Computed values

GaBP$_2$ [#160] (+2% biaxial strain in the (0001) plane) was studied in PBE+D3(BJ), where its ε$_{zz}$ (z normal to the (0001) plane) equals -0.645 %.
Within GGA-PBEsol, CaAlSiH [#156] (-3% biaxial strain in the (0001) plane) is found to have an ε$_{zz}$ (z normal to the (0001) plane) of 2.970 %.
Ti$_2$CS [#194] (-1% biaxial strain in the (0001) plane) was studied in GGA-PBEsol, where its ε$_{zz}$ (z normal to the (0001) plane) equals 0.598 %.
Within GGA-PBEsol, BaAlGeH [#156] (+2% biaxial strain in the (0001) plane) is found to have an ε$_{zz}$ (z normal to the (0001) plane) of -1.619 %.
Within GGA-PBEsol, AlB2-type TiB2 [P6/mmm] (+1% biaxial strain in the (0001) plane) is found to have an ε$_{zz}$ (z normal to the (0001) plane) of -0.465 %.
delta′-NbN [P63/mmc] (-1% biaxial strain in the (0001) plane) was studied in GGA-PBEsol, where its ε$_{zz}$ (z normal to the (0001) plane) equals 0.529 %.
InAlN$_2$ [#160] (+1% biaxial strain in the (0001) plane) was studied in GGA-PBEsol, where its ε$_{zz}$ (z normal to the (0001) plane) equals -0.514 %.
Zr$_2$N$_2$S [#164] (+1.5% biaxial strain in the (0001) plane) was studied in GGA-PBEsol, where its ε$_{zz}$ (z normal to the (0001) plane) equals -1.167 %.
ScAuGe [P63mc] (-4.5% biaxial strain in the (0001) plane) was studied in GGA-PBEsol, where its ε$_{zz}$ (z normal to the (0001) plane) equals 4.520 %.
palladium ditelluride [#164] (+1.6% biaxial strain in the (0001) plane) was studied in GGA-PBEsol, where its ε$_{zz}$ (z normal to the (0001) plane) equals -1.806 %.
2H-tin(IV) sulfide [#164] (-0.8% biaxial strain in the (0001) plane) was studied in PBE+D3(BJ) (remark: doubtful), where its ε$_{zz}$ (z normal to the (0001) plane) equals 0.531 %.
lithium zirconium nitride [#164] (-0.8% biaxial strain in the (0001) plane) was studied in GGA-PBEsol, where its ε$_{zz}$ (z normal to the (0001) plane) equals 0.463 %.